DFT results

With HSE06-D3(BJ)//r2SCAN+rVV10, we obtain for the reaction N-H* + BCl3 → N-BCl2* + HCl (first ligand exchange) on α-cristobalite SiO2(101) surface with 4.9 NH2/nm² (calculated in a cell of 1.63 square nanometers) (remark: the surface is metastable, as it has a lower form) a theoretical initial band gap Eg of the thin slab with its surface states of 6.05 eV, a vacuum-referenced highest occupied level of the unreacted slab of -6.70 eV, a lowest unoccupied energy level of the starting slab with respect to vacuum of -0.64 eV, a theoretical thin-slab Eg including surface states after reaction and desorption of any gaseous byproduct of 5.88 eV, an E_HOMO (slab, vs. vacuum, after reaction, any gas product removed) of -6.91 eV and an energy of the slab's lowest unoccupied state relative to the vacuum level after reaction and removal of any gas-phase product of -1.03 eV.
Calculations on the etch step (*N)2SiCl2 + HF(g) → (*N)SiCl2F + *NH (HF breaking the Si-N back bond; once the site has reacted with 1 HCl; the site also has a dative bond to *NH2) on β-Si3N4(0001) with 6.0 Cl and 6.0 NH per nm² (1.50 nm² cell) with HSE06-D3(BJ)//r2SCAN+rVV10 (remark: one edge is a state of the slab's back) yield a theoretical energy gap Eg of the thin slab with its surface states prior to the reaction of 4.86 eV, a vacuum-aligned HOMO level of the starting slab of -7.23 eV, a pre-reaction lowest unoccupied energy level of the slab with respect to vacuum of -2.37 eV and a theoretical energy gap Eg of the thin slab with its surface states at the transition state of 4.92 eV.